Computed values

Q: What does DFT (r2SCAN) give for In1 Mn1 Ru2 [Fm3̄m]?
A: The E_form is -0.04 eV per atom.

Task: estimate the r²SCAN+rVV10 result for In1 Pb1 Te3 Tl3 [Fmm2].
Answer: E_form -0.37 eV per atom

Task: estimate the hybrid DFT (HSE06) result for F8 Mn1 Sb1 [C2].
Answer: E_form -2.41 eV per atom

Task: estimate the DFT (r2SCAN) result for C3 Ni2 Re2 Ta3 [I4/mmm].
Answer: E_form -0.35 eV per atom

Task: estimate the r²SCAN+U result for Bi1 Co1 O6 Ra2 [Cm].
Answer: E_form -1.93 eV per atom

Q: What does r²SCAN+rVV10 give for Cu2 Na1 O4 Rb1 [Cmmm]?
A: The E_form is -1.12 eV per atom.

Task: estimate the DFT-PBE result for Na2TiAs2 [Ibam].
Answer: E_form -0.57 eV per atom

Task: estimate the DFT (r2SCAN) result for Ir3 Mg1 [Pm3̄m].
Answer: E_form -0.14 eV per atom

Q: What does DFT (r2SCAN) give for Ba1 Ni1 P1 [P6₃/mmc]?
A: The E_form is -0.86 eV per atom.

Q: What does DFT (r2SCAN) give for Lu2ZrO4(SeO4) [I-4]?
A: The E_form is -2.80 eV per atom.

Q: What does r²SCAN+rVV10 give for Be1 Br12 Zr6 [R3̄]?
A: The E_form is -1.49 eV per atom.

Q: What does r²SCAN+rVV10 give for Cr1 Pt2 Rb2 S4 [Fmmm]?
A: The E_form is -0.93 eV per atom.